At the optB86b-vdW on r2SCAN geometries level, Pd_i diffusion in tantalum (Ta) [#136] (remark: the same calculation in r2SCAN missed its lab check) shows a maximum saddle-point energy along the path, referenced to the guest atom on a substitutional site of 4.38 eV. According to PBEsol on r2SCAN geometries, Mn_i diffusion in tungsten (W) [#223] (remark: the same calculation in r2SCAN missed its lab check) has a maximum saddle-point energy along the path, referenced to the guest atom on a substitutional site of 5.42 eV.